Relaxed structures from a DFT study of P on N's site next to a vacancy of Ga in GaN (P63mc)

They can include metastable forms and reference structures, such as a clean host or a free molecule. Learned potentials proposed many of the starting structures, and made any amorphous part.

A periodic cell (Ga77N77P, charge -2, net moment 1 μB), relaxed in HSE06:
155
Lattice="11.1438 -2.7574 5.1846 -1.592 -8.2721 10.3692 6.3679 -5.5148 -10.3692" pbc="T T T"
N 7.956 -6.431 -8.42
Ga 6.358 -7.35 -7.789
N 9.554 -7.355 -5.834
N 6.374 -7.345 -5.831
N 12.735 -7.345 -5.809
N 4.782 -4.597 -5.832
Ga 6.367 -9.185 -5.182
Ga 9.544 -9.189 -5.175
Ga 4.782 -6.431 -5.186
Ga 7.967 -6.428 -5.203
Ga 11.142 -6.429 -5.186
N 7.975 -6.424 -3.256
N 11.138 -6.443 -3.251
N 6.381 -3.667 -3.257
N 6.372 -9.175 -3.223
N 9.547 -9.193 -3.226
N 12.73 -9.19 -3.218
N 15.915 -9.192 -3.248
N 4.791 -6.425 -3.225
N 3.198 -3.679 -3.229
Ga 8.041 -4.546 -2.684
Ga 4.777 -10.118 -2.605
Ga 7.956 -10.11 -2.593
Ga 11.144 -10.112 -2.588
Ga 14.329 -10.114 -2.599
Ga 15.911 -7.358 -2.605
Ga 6.393 -7.329 -2.585
Ga 9.557 -7.347 -2.584
Ga 12.725 -7.344 -2.579
Ga 4.804 -4.581 -2.587
N 11.256 -4.689 -0.711
N 6.356 -12.868 -0.644
N 4.781 -10.101 -0.644
N 7.955 -10.11 -0.638
N 11.156 -10.124 -0.637
N 14.344 -10.119 -0.639
N 9.585 -7.42 -0.638
N 12.758 -7.387 -0.631
N 3.208 -7.34 -0.634
N 6.399 -7.335 -0.627
N 4.799 -4.571 -0.627
N 3.172 -1.833 -0.642
P 8.454 -4.304 -0.448
Ga 11.143 -11.952 -0.005
Ga 14.333 -11.965 -0.011
Ga 4.762 -11.947 -0.012
Ga 7.94 -11.944 -0.009
Ga 3.189 -9.184 -0.004
Ga 6.369 -9.181 -0.007
Ga 9.57 -9.219 0
Ga 12.75 -9.204 -0.003
Ga 4.806 -6.412 0.009
Ga 11.147 -6.418 -0.016
Ga 14.325 -6.43 -0.008
Ga 3.186 -3.67 -0.003
Ga 1.575 -0.923 -0.01
Ga 8.033 -6.483 0.071
Ga 6.354 -3.584 0.072
N 4.771 -11.948 1.947
N 7.955 -11.944 1.945
N 11.147 -11.947 1.948
N 3.183 -9.189 1.95
N 6.358 -9.194 1.945
N 9.54 -14.7 1.95
N 14.332 -11.944 1.952
N 9.562 -9.2 1.953
N 12.749 -9.197 1.956
N 7.951 -6.481 2.022
N 11.148 -6.451 1.953
N 1.595 -6.432 1.954
N 4.774 -6.431 1.965
N 3.171 -3.677 1.954
N 6.319 -3.662 2.024
N 9.515 -3.697 2.125
Ga 6.363 -12.866 2.578
Ga 9.555 -12.864 2.573
Ga 12.742 -12.875 2.582
Ga 4.77 -10.112 2.584
Ga 7.96 -10.099 2.573
Ga 11.155 -10.113 2.588
Ga 14.343 -10.108 2.593
Ga 3.181 -7.353 2.594
Ga 6.358 -7.364 2.616
Ga 9.566 -7.359 2.61
Ga 12.74 -7.35 2.584
Ga 1.583 -4.596 2.596
Ga 4.755 -4.594 2.619
Ga 7.953 -4.598 2.6
Ga 11.098 -4.589 2.554
Ga 3.179 -1.837 2.585
Ga 6.365 -1.823 2.61
N 6.377 -12.86 4.526
N 9.572 -12.871 4.513
N 12.745 -12.859 4.538
N 4.779 -10.107 4.532
N 7.966 -10.088 4.513
N 11.156 -10.107 4.537
N 12.744 -7.355 4.545
N 3.181 -7.35 4.548
N 14.319 -15.605 4.556
N 1.613 -10.105 4.552
N 6.355 -7.358 4.563
N 9.559 -7.354 4.56
N 1.591 -4.595 4.551
N 4.76 -4.598 4.569
N 7.926 -4.614 4.585
N 11.151 -4.61 4.556
Ga 7.989 -11.929 5.127
Ga 9.542 -3.679 5.134
Ga 12.738 -14.698 5.189
Ga 4.778 -11.943 5.164
Ga 11.152 -11.946 5.177
Ga 3.184 -9.192 5.185
Ga 6.368 -9.197 5.185
Ga 9.56 -9.19 5.184
Ga 12.746 -9.189 5.184
Ga 1.574 -6.442 5.182
Ga 4.769 -6.437 5.199
Ga 7.955 -6.442 5.196
Ga 11.148 -6.431 5.189
Ga 6.36 -3.675 5.196
N 8.027 -11.911 7.028
N 12.729 -14.7 7.145
N 11.16 -11.942 7.114
N 3.179 -9.189 7.138
N 6.357 -9.195 7.119
N 9.567 -9.186 7.119
N 1.581 -6.434 7.139
N 4.771 -6.437 7.148
N 11.141 -6.435 7.145
N 7.958 -6.445 7.152
Ga 9.555 -12.86 7.792
Ga 12.726 -12.862 7.789
Ga 1.578 -10.106 7.766
Ga 4.778 -10.107 7.783
Ga 7.968 -10.114 7.795
Ga 11.138 -10.116 7.775
Ga -0.021 -7.364 7.762
Ga 3.175 -7.352 7.775
Ga 6.368 -7.37 7.789
Ga 9.551 -7.367 7.792
N 11.142 -10.114 9.726
N 4.728 -10.044 9.73
N 7.937 -9.975 9.661
N 3.164 -7.329 9.729
N 6.353 -7.33 9.735
N 9.572 -7.344 9.741
Ga 11.087 -11.969 10.352
Ga 3.157 -9.162 10.365
Ga 6.383 -9.206 10.353
Ga 9.508 -9.235 10.354
N 11.134 -11.955 12.319
N 6.353 -9.186 12.32
N 9.543 -9.191 12.321
Ga 7.942 -10.152 12.924

A periodic cell (Ga77N77P, charge -2, net moment 1 μB), relaxed in HSE06:
155
Lattice="11.1438 -2.7574 5.1846 -1.592 -8.2721 10.3692 6.3679 -5.5148 -10.3692" pbc="T T T"
N 7.959 -6.432 -8.418
Ga 6.358 -7.359 -7.798
N 6.354 -7.37 -5.858
N 9.57 -7.364 -5.855
N 12.736 -7.336 -5.807
N 4.79 -4.6 -5.835
Ga 6.362 -9.199 -5.196
Ga 7.96 -6.469 -5.244
Ga 4.772 -6.44 -5.199
Ga 11.14 -6.426 -5.184
N 6.369 -9.209 -3.26
N 9.553 -9.21 -3.251
N 7.961 -6.513 -3.342
N 4.768 -6.429 -3.261
N 6.372 -3.697 -3.255
N 12.725 -9.186 -3.22
N 15.915 -9.187 -3.23
N 11.15 -6.424 -3.25
N 3.189 -3.674 -3.231
Ga 7.964 -4.694 -2.683
Ga 4.788 -10.098 -2.583
Ga 7.961 -10.103 -2.596
Ga 11.134 -10.109 -2.579
Ga 14.318 -10.117 -2.605
Ga 6.372 -7.358 -2.584
Ga 9.548 -7.36 -2.574
Ga 12.724 -7.347 -2.579
Ga 15.92 -7.349 -2.597
Ga 4.779 -4.606 -2.589
N 6.231 -7.398 -0.718
N 9.696 -7.407 -0.711
N 6.371 -12.863 -0.635
N 4.775 -10.121 -0.635
N 7.962 -10.106 -0.647
N 11.151 -10.139 -0.631
N 14.325 -10.124 -0.649
N 12.78 -7.352 -0.633
N 3.143 -7.347 -0.641
N 4.697 -4.588 -0.642
N 11.232 -4.588 -0.635
N 3.178 -1.835 -0.634
P 7.962 -5.165 -0.445
Ga 11.152 -11.959 -0.003
Ga 14.325 -11.958 -0.003
Ga 4.781 -11.935 0.004
Ga 7.964 -11.928 -0.008
Ga 3.196 -9.18 -0.011
Ga 12.729 -9.191 -0.012
Ga 6.385 -9.125 -0.021
Ga 9.545 -9.136 -0.019
Ga 4.788 -6.441 -0.02
Ga 11.134 -6.444 -0.016
Ga 14.347 -6.437 0.001
Ga 3.142 -3.68 -0.004
Ga 1.592 -0.912 0
Ga 6.283 -3.713 0.071
Ga 9.642 -3.715 0.076
N 9.551 -14.693 1.948
N 7.961 -11.937 1.947
N 3.187 -9.187 1.95
N 6.369 -9.178 1.945
N 9.552 -9.181 1.947
N 12.735 -9.191 1.947
N 4.779 -11.943 1.957
N 11.148 -11.947 1.953
N 14.331 -11.947 1.952
N 1.583 -6.436 1.953
N 4.761 -6.424 1.95
N 11.154 -6.422 1.953
N 3.168 -3.678 1.951
N 6.329 -3.642 2.022
N 9.589 -3.643 2.028
N 7.956 -6.39 2.119
Ga 6.372 -12.861 2.58
Ga 9.551 -12.856 2.582
Ga 12.74 -12.861 2.593
Ga 4.79 -10.094 2.58
Ga 7.96 -10.085 2.576
Ga 11.135 -10.097 2.58
Ga 14.334 -10.102 2.594
Ga 12.728 -7.351 2.58
Ga 3.189 -7.347 2.586
Ga 6.394 -7.317 2.555
Ga 9.519 -7.317 2.55
Ga 1.582 -4.598 2.588
Ga 4.762 -4.601 2.609
Ga 7.957 -4.587 2.599
Ga 11.159 -4.6 2.612
Ga 3.19 -1.841 2.574
Ga 6.362 -1.82 2.615
N 6.376 -12.878 4.528
N 9.556 -12.864 4.532
N 12.737 -12.864 4.547
N 1.63 -10.109 4.548
N 4.788 -10.115 4.539
N 7.956 -10.112 4.538
N 11.128 -10.113 4.541
N 3.185 -7.354 4.548
N 12.706 -7.354 4.54
N 1.592 -4.598 4.536
N 14.329 -15.61 4.569
N 6.347 -7.365 4.558
N 9.554 -7.363 4.554
N 4.772 -4.601 4.56
N 7.954 -4.562 4.583
N 11.147 -4.594 4.567
Ga 7.951 -6.43 5.136
Ga 12.735 -14.695 5.197
Ga 4.784 -11.956 5.166
Ga 7.965 -11.949 5.166
Ga 11.145 -11.945 5.181
Ga 3.209 -9.192 5.187
Ga 6.371 -9.19 5.185
Ga 9.543 -9.189 5.18
Ga 12.718 -9.192 5.178
Ga 1.599 -6.43 5.187
Ga 4.78 -6.439 5.192
Ga 11.123 -6.441 5.18
Ga 3.183 -3.679 5.183
Ga 6.361 -3.666 5.194
Ga 9.547 -3.667 5.186
N 12.736 -14.701 7.146
N 7.964 -11.969 7.115
N 11.15 -11.948 7.136
N 3.203 -9.203 7.146
N 6.372 -9.213 7.149
N 9.541 -9.209 7.144
N 1.6 -6.44 7.14
N 4.779 -6.442 7.149
N 7.952 -6.44 7.123
N 11.134 -6.442 7.135
Ga 9.556 -12.875 7.786
Ga 12.744 -12.863 7.778
Ga 1.603 -10.115 7.781
Ga 4.789 -10.147 7.787
Ga 7.956 -10.147 7.788
Ga 11.141 -10.114 7.779
Ga 3.191 -7.359 7.78
Ga 6.372 -7.367 7.774
Ga 9.536 -7.362 7.764
Ga 0.005 -7.348 7.78
N 4.772 -10.144 9.744
N 7.972 -10.148 9.747
N 11.156 -10.107 9.736
N 3.184 -7.361 9.733
N 6.373 -7.387 9.734
N 9.545 -7.367 9.72
Ga 11.19 -11.948 10.377
Ga 3.186 -9.197 10.367
Ga 6.372 -9.231 10.379
Ga 9.555 -9.199 10.374
N 11.162 -11.944 12.334
N 6.37 -9.189 12.335
N 9.559 -9.183 12.327
Ga 7.971 -10.091 12.988
